[r2SCAN+rVV10] 180° domain wall on the (100) plane of Pca2_1 Hf₀.₅Zr₀.₅O₂, with the tetragonal pattern kept and the polar layers in register, cations ordered in planes that alternate along c, at -1% biaxial strain across the polar axis: mean Hf bond length inside a domain = 2.135 Å, mean Zr bond length inside a domain = 2.150 Å, average hafnium bond length at the domain wall = 2.131 Å, average zirconium bond length at the domain wall = 2.144 Å, average Hf bond length at the saddle point of domain-wall motion = 2.159 Å, average Zr bond length at the saddle point of domain-wall motion = 2.133 Å
[r2SCAN+rVV10] the 180° domain wall on (010) in polar orthorhombic (Pca21) HfO2, with the tetragonal pattern kept and the polar layers in register, at -1% biaxial strain across the polar axis: mean Hf bond length inside a domain = 2.134 Å, average hafnium bond length at the domain wall = 2.150 Å, average Hf bond length at the saddle point of domain-wall motion = 2.174 Å